{"compound": "FNSrZn", "space_group": "P4/nmm", "method": "DFT (PBE)", "theoretical lowest direct band-gap energy E_dir [eV]": 1.434}
{"compound": "GeBi2P2I2", "space_group": "R-3m", "system": "on the lattice of GeBi2As2I2", "method": "vdW-DF-cx", "theoretical lowest direct band-gap energy E_dir [eV]": 0.232}
{"compound": "CCaN2", "space_group": "R-3m", "system": "uniaxially strained by -2.4% along [11-20]", "method": "HSE06@PBE", "theoretical lowest direct band-gap energy E_dir [eV]": 5.406}
{"compound": "CdTe", "method": "GW (G0W0@LDA)", "theoretical lowest direct band-gap energy E_dir [eV]": 1.162, "experiment": "band gap = 1.5 eV (zinc blende)"}
{"compound": "wurtzite ZnS", "space_group": "P63mc", "system": "-3% uniaxial strain along [11-20]", "method": "HSE06@PBE", "theoretical lowest direct band-gap energy E_dir [eV]": 3.352, "experiment": "unstrained ZnS (2H, P63mc): band gap = 3.91 eV (2 K, gap at Gamma)"}
{"compound": "AlBa2O6Ta", "space_group": "P4/mmm", "system": "(001) in-plane biaxial strain of +2%", "method": "DFT (PBEsol)", "theoretical lowest direct band-gap energy E_dir [eV]": 1.150}
{"compound": "LuYAl2O6", "space_group": "R32", "system": "at 3 GPa", "method": "rev-vdW-DF2", "theoretical lowest direct band-gap energy E_dir [eV]": 5.339}
{"compound": "CN2Sr", "space_group": "R-3m", "system": "at the lattice parameters of CaCN2", "method": "HSE06@PBE", "theoretical lowest direct band-gap energy E_dir [eV]": 5.471}
{"compound": "CdSe4Y2", "space_group": "P-6m2", "system": "pressurized to 1.5 GPa", "method": "revPBE", "theoretical lowest direct band-gap energy E_dir [eV]": 1.398}
{"compound": "LiNaNb2O6", "space_group": "R3", "method": "PW91", "theoretical lowest direct band-gap energy E_dir [eV]": 3.258}
{"compound": "MgScGaSnN4", "space_group": "Pm", "method": "HSE06+D3(BJ)-ATM", "theoretical lowest direct band-gap energy E_dir [eV]": 2.448}
{"compound": "C2PbSi", "space_group": "P3m1", "system": "(10-10) in-plane biaxial strain of -0.5%", "method": "HSE06@PBE", "theoretical lowest direct band-gap energy E_dir [eV]": 1.442}
{"compound": "Ag2S4SnZn", "space_group": "Pmn2_1", "method": "r2SCAN+D3(BJ)-ATM", "theoretical lowest direct band-gap energy E_dir [eV]": 0.835}
{"compound": "C", "space_group": "R-3", "method": "WC", "theoretical lowest direct band-gap energy E_dir [eV]": 4.721, "experiment": "C (diamond, Fd-3m): smallest direct gap = 7.4 eV (single crystal, 300 K, type IIa, optical)"}
{"compound": "Cl8Hg2KY", "space_group": "Cm", "method": "HSE06@PBE", "theoretical lowest direct band-gap energy E_dir [eV]": 3.571}
{"compound": "ScInSe3", "system": "sheet", "method": "HSE06 hybrid DFT", "theoretical lowest direct band-gap energy E_dir [eV]": 1.340}